a C dangling bond (backed by three C, a C on a Si site of the top layer) with added S near the interface of SiO2 on the polar faces of 4H-SiC (model 4), 1.1 Å into the 4H-SiC from interface 1, the Si face, (0001), of 4H-SiC against SiO2 by HISS (remark: one site in one model; a lower structure may be missing; a nearby site is lower; a lower state of another sort isn't counted; its depth differs with its charge; the same calculation in HSE06 missed its lab check) → trap energy E_T − E_V for the +1/0 transition, with E_V of 4H-SiC 0.27 eV